Computed values

Q: What does LDA give for Co2H6SnZr (#38) (AFM stacking of FM (100) layers) (remark: doubtful: it includes the strain energy of another functional's geometry)?
A: The energy relative to the ferromagnetically initialized state is 0.03 meV per Co atom.